r2SCAN+rVV10 predicts that a C atom (in C12H31MoN4; bonded to 3 H and N; one of 4 alike) of reacted Mo(NtBu)2(NMe2)2 (turned into C12H31MoN4 (with H from the slab, on O)) on amorphous SiO2 with 4.1 OH per nm² (coverage 0.34 per nm²) (remark: one small patch, and a learned potential made the glass; the surface is metastable, as it has a lower form; other products may be lower) has a shortest bond length C-H of 1.09 Å, a longest bond length C-H of 1.10 Å, a bond length C-N of 1.45 Å and a height above the adsorbate-free surface's top heavy atom of 2.5 Å.